{"compound": "Cr3PtAu4", "space_group": "P2/m", "method": "DFT-PBEsol", "shortest Pt–neighbor distance in the first coordination shell [angstrom]": 2.800, "longest Pt bond length in the first coordination shell [angstrom]": 2.839}
{"compound": "Mn3Pt7", "space_group": "C2/m", "method": "DFT-r2SCAN", "shortest Pt–neighbor distance in the first coordination shell [angstrom]": 2.718, "longest Pt bond length in the first coordination shell [angstrom]": 2.813}